trigonal Nb2N [P-31m, trigonal], diffusion of interstitial Cl, Cl on the N site with that N atom displaced, fastest direction, in the (001) plane, 1 bar Cl2, dilute limit, no compound formation | r2SCAN + harmonic transition-state theory (remark: not checked against measurements; the lowest interstitial has a host atom off its site, which may take a high barrier to reach; in the undisturbed crystal it would dissolve less, bind to vacancies more strongly and perhaps move faster; the small cell strains the saddle, raising its energy; reaching this path from the most stable site may cost more) | log₁₀[Φ/(atoms m⁻¹ s⁻¹)] at 100 °C -46.5 | log₁₀[Φ/(atoms m⁻¹ s⁻¹)] at 400 °C -18.3 | log₁₀[Φ/(atoms m⁻¹ s⁻¹)] at 800 °C -5.2
cubic Pd [Fm-3m, cubic], diffusion of interstitial P, PH3/H2 atmosphere at 1 bar per gas, treated as a dilute solid solution with no compound precipitation | r2SCAN + harmonic transition-state theory (remark: not checked against measurements; run without spin, though r2SCAN would give the crystal moments; beyond the dilute limit, so only a formal value) | log₁₀[Φ/(atoms m⁻¹ s⁻¹)] at 100 °C 22.9 | log₁₀[Φ/(atoms m⁻¹ s⁻¹)] at 400 °C 23.3 | log₁₀[Φ/(atoms m⁻¹ s⁻¹)] at 800 °C 23.5
IrO2 [P4_2/mnm, no. 136], interstitial I diffusion, in the fastest direction, along [001], under 1 bar of I2, as if the solution stayed dilute and no compound formed | r2SCAN+rVV10 + harmonic transition-state theory on rescaled r2SCAN geometries and vibrations (remark: not checked against measurements; the small cell strains the interstitial, raising its energy; in at least one functional the barrier is too small to resolve; reaching this path from the most stable site may cost more) | log₁₀[Φ/(atoms m⁻¹ s⁻¹)] at 100 °C -98.8 | log₁₀[Φ/(atoms m⁻¹ s⁻¹)] at 400 °C -47.3 | log₁₀[Φ/(atoms m⁻¹ s⁻¹)] at 800 °C -23.4
cubic RuTi [Pm-3m, cubic], diffusion of interstitial N, NH3/H2 atmosphere at 1 bar per gas, treated as a dilute solid solution with no compound precipitation | r2SCAN+rVV10 + harmonic transition-state theory on rescaled r2SCAN geometries and vibrations (remark: not checked against measurements; beyond the dilute limit, so only a formal value) | log₁₀[Φ/(atoms m⁻¹ s⁻¹)] at 400 °C 5.8 | log₁₀[Φ/(atoms m⁻¹ s⁻¹)] at 800 °C 12.8
orthorhombic ZrSi2 [Cmcm, orthorhombic], diffusion of interstitial F, fastest direction: [100], at 1 bar HF and 1 bar H2, dilute limit, compound formation neglected | PBEsol + harmonic transition-state theory on rescaled r2SCAN geometries and vibrations (remark: not checked against measurements) | log₁₀[Φ/(atoms m⁻¹ s⁻¹)] at 100 °C -18.6 | log₁₀[Φ/(atoms m⁻¹ s⁻¹)] at 400 °C -2.3 | log₁₀[Φ/(atoms m⁻¹ s⁻¹)] at 800 °C 5.3
hexagonal TaSi2 [P6222, hexagonal], diffusion of interstitial Cl, fastest direction, in the (001) plane, at 1 bar Cl2, assuming a dilute solution and no compound formation | r2SCAN + harmonic transition-state theory (remark: not checked against measurements; one saddle of the network is mostly a move of host atoms, with an assumed prefactor) | log₁₀[Φ/(atoms m⁻¹ s⁻¹)] at 100 °C -83.8 | log₁₀[Φ/(atoms m⁻¹ s⁻¹)] at 400 °C -38.7 | log₁₀[Φ/(atoms m⁻¹ s⁻¹)] at 800 °C -17.7
cubic Mo3Si [Pm-3n, cubic], diffusion of interstitial S, S2 pressure of 1 bar, dilute limit assumed, compound phases excluded | r2SCAN + harmonic transition-state theory (remark: not checked against measurements) | log₁₀[Φ/(atoms m⁻¹ s⁻¹)] at 100 °C -57.2 | log₁₀[Φ/(atoms m⁻¹ s⁻¹)] at 400 °C -23.7 | log₁₀[Φ/(atoms m⁻¹ s⁻¹)] at 800 °C -8.1
hexagonal NbN [P-6m2, hexagonal], diffusion of interstitial Cl, kick-out configuration with Cl in place of N at the energy minimum, transport along the fastest axis [001], HCl/H2 atmosphere with 1 bar of each gas, hypothetical dilute solution with no compound forming | PBEsol + harmonic transition-state theory on rescaled r2SCAN geometries and vibrations (remark: not checked against measurements; the small cell strains the interstitial, raising its energy; the small cell strains the saddle, raising its energy; a lower path may have been missed; reaching this path from the most stable site may cost more) | log₁₀[Φ/(atoms m⁻¹ s⁻¹)] at 100 °C -145.5 | log₁₀[Φ/(atoms m⁻¹ s⁻¹)] at 400 °C -73.0 | log₁₀[Φ/(atoms m⁻¹ s⁻¹)] at 800 °C -39.3